| Formula | Space group | System | Method | Remark | Result |
|---|---|---|---|---|---|
| MgAuIn | - | (110) film, about 9 Å thick | WC | - | DOS near E_F (about ±0.2 eV) 0.390 states/eV per atom |
| NiBiF5 | C2/c | Pb(Bi) defect, on 1 of 4 sublattice sites | vdW-DF2 | not the ground state | net spin magnetisation per cell 7 μB; maximum local spin moment 1.613 μB |
| BaMg6Zn4 | P-6m2 | Mg(Zn)^{0} defect (8-fold site), supercell size: 33 atoms | r2SCAN+D3(BJ) | - | DOS near E_F (about ±0.4 eV) 0.388 states/eV per atom |
| CoNi2CuAl4 | P4mm | Co(Ni)^{0} defect (site 1 of 2), 32-site supercell, all Δμ = 0 relative to the elemental phases | PET-OMat-S (machine-learned potential) | - | E_form 0.16 eV |
| half-Heusler ZrIrAs | - | (110)-oriented surface, 4.3 Å slab | HSE12s | - | CBM depth below vacuum 3.49 eV |
| AgCrTeF2 | P2/m | O(F) defect, on 1 of 12 sublattice sites | PBEsol | - | DOS near E_F (about ±0.4 eV) 0.298 states/eV per atom; spin polarization near E_F 62.20 %; net spin magnetisation per cell 19.32 μB; maximum local spin moment 2.825 μB |
| BiSbS3 | C2/m | sheet, 2 layers | N12-SX | - | calculated band gap 1.88 eV |
| RhNi3 | I4/mmm | - | PBEsol | - | wavenumber of the lowest-lying optical phonon at the Brillouin zone centre (negative if imaginary) 188.1 cm-1 |
| SnPt3S8 | - | Sn(Pt)^{0} defect (site 1 of 2) in a sheet, supercell size: 36 atoms | PBEsol | - | ionisation energy 6.21 eV |
| Mg3Cd3Zn2O8 | Amm2 | Va(Zn)^{0} defect, supercell size: 32 atoms | PBEsol | doubtful: the moment doesn't fit the electron count, so bands are partly filled on this k-mesh | net spin magnetisation per cell 0.848 μB; maximum local spin moment 0.135 μB |
| BaCu2In | R-3m | (11-20)-oriented surface, 9.0 Å slab | PBEsol | - | calculated band gap 0.00 eV |
| Y2ScGa9 | P4/mmm | Y(i)^{0} defect, 24-site supercell, all Δμ = 0 relative to the elemental phases | r2SCAN+SOC | doubtful: it includes the strain energy of another functional's geometry | E_form 1.43 eV |
| Sc3Ti3FeBi2 | P-62m | - | WC | - | net spin moment 0.10 μB/atom |
| α-Hf | - | Hf(i)^{0} defect, supercell size: 36 atoms | PBEsol | - | DOS near E_F (about ±0.4 eV) 0.929 states/eV per atom |
| half-Heusler ScNiSb | F-43m | (110)-oriented surface, 8.5 Å slab | PBEsol | - | CBM depth below vacuum 3.80 eV |
| Sc2SbTe | R3m | (11-20)-oriented surface, 4.0 Å slab | PBEsol | - | workfunction 4.07 eV |
| Cr8Ru5 | R-3m | - | SevenNet-l3i5 (machine-learned potential) | without LO-TO splitting | maximum zone-center phonon frequency (no LO-TO splitting) 319 cm-1 |
| Ta2VRh | P42/mmc | Sc substituting for Ta, 1 in 16 | r2SCAN | - | substitutional energy 0.37 eV |
| ordered ZnSe0.2Te0.8 | Cm | Zn(Te)^{0} defect (site 4 of 4), supercell size: 30 atoms | HSE12s | - | calculated maximum gap around the Fermi energy 0.959 eV; calculated E_LUMO − E_HOMO 0.959 eV |
| Ru5Pt | P-6m2 | (11-20)-oriented surface, 8.1 Å slab | r2SCAN+SOC | - | workfunction 4.60 eV |
| beta-HfMo2O8 | - | S(O) defect (3-fold site), on 1 of 32 sublattice sites | HSE06 | - | calculated maximum gap around the Fermi energy 2.863 eV; calculated E_LUMO − E_HOMO 2.863 eV |
| GeSi4C2 | Cm | - | optB88-vdW | - | DOS near E_F (about ±0.4 eV) 0.178 states/eV per atom |
| RbBaBr3 | Pmmn | (100)-oriented surface, 12.2 Å slab | PBEsol | - | ionisation energy 5.46 eV |
| Pd5Ni | P4/mmm | (101)-oriented surface, 7.9 Å slab | PBEsol | - | DOS near E_F (about ±0.2 eV) 1.893 states/eV per atom; spin polarization near E_F -41.20 %; maximum local spin moment 0.976 μB |